DFT (r2SCAN) predicts that LuCo2Si2 (space group I4/mmm) has a mass per unit volume of 8.34 g cm⁻³, a signed distance to the hull of all other phases (positive above) of -92 meV atom⁻¹, a crystal binding energy relative to isolated atoms of 5.37 eV per atom and a DOS at EF of 0.39 per eV per atom.